First-principles data

Crystal	Space group	Method	Bulk modulus [GPa]
Pt₃Y₂Si	R3̄m	PBEsol	169
ZnMgPoTe	Cc	PBEsol	39
Ag₄SrBaGe₂Si₂	Amm2	PBEsol	76
AlNi₇	I4/mmm	PBEsol	217
GePbS₄	I4̄	PET-MAD-S 1.6 (machine-learned potential)	17
GaMo₂C	R3m	PET-OMAD-S (machine-learned potential)	179
Zn₄SeTe₃	P3m1	Stillinger-Weber (force field)	64
Ga₂CuNi	I4̄m2	PET-OMat-S (machine-learned potential)	122
Nb3AlC	Pm-3m	LDA	210
ZnSnBi2	R3m	PET-MAD-S 1.6 (machine-learned potential)	36
Ga₅ZnZr₂	Cmmm	PBEsol	109
AuNi₂Y₃	P4/mmm	PBEsol	94